We ran GGA-PBEsol on the band of the C-C stretch of CH3 bonded to C (mixed with the bend of CH bonded to two C and two Mo; C-C stretch of C bonded to three C and Mo; one mode per cell) at the reacting site after the step Pt(MeCp)Me3 → Pt(MeCp)Me2* + Me* on pristine Mo(110) (1.1 nm² cell) (remark: not checked against measurements; other bonds also changed, which the equation doesn't show; the product may have lower forms) and found that its infrared intensity I_⊥ (per cell, field perpendicular to the surface plane) is 0.1 km/mol.